We ran TASK on r2SCAN geometries on 4H-SiC (P63mc) with Sb on 2.08% of the Si sites (1.0×10²¹ cm⁻³) (periodic array of neutral dopants, site beside 4 C (hexagonal), at the undoped r2SCAN lattice, site symmetry 3m, no spin-orbit coupling) (remark: not checked against measurements; another form is close in energy, and other methods may prefer it) and found that its cell volume times rms matrix element of the dopant potential between conduction states separated by 1.18 Å⁻¹ and lying 0.00 eV from the band edge is 17 eV Å³.
We ran HSE06 on r2SCAN geometries on H-doped ZnO (P63mc, 2.08% of O sites substituted, 8.8×10²⁰ cm⁻³) (periodic doping, neutral charge state, lattice vectors held at pristine r2SCAN values, 3m symmetry at the dopant, SOC off) (remark: not checked against measurements; another form is close in energy, and other methods may prefer it) and found that its cell volume times rms matrix element of the dopant potential between conduction states separated by 0.60 Å⁻¹ and lying 1.05 eV from the band edge is 170 eV Å³.